Task: estimate the hybrid DFT (HSE06) result for a substitutional Ni impurity at the B site in cubic BAs (minimum-energy configuration at every charge state) (remark: a charge isn't stable at this strain; not checked against measurements).
Answer: charge transition level ε(-1/-2) relative to the VBM at -2% biaxial strain in the (001) plane, most favorable defect orientation 1.561 eV and charge transition level ε(-1/-2) relative to the VBM at +2% biaxial strain in the (001) plane, most favorable defect orientation 1.478 eV

Task: estimate the hybrid DFT (HSE06) result for a substitutional Si impurity at the In site complexed with a missing P atom in InP (minimum-energy configuration at every charge state) (remark: it may have changed its form).
Answer: charge transition level ε(+1/0) relative to the VBM at -2% biaxial strain in the (001) plane, most favorable defect orientation 0.548 eV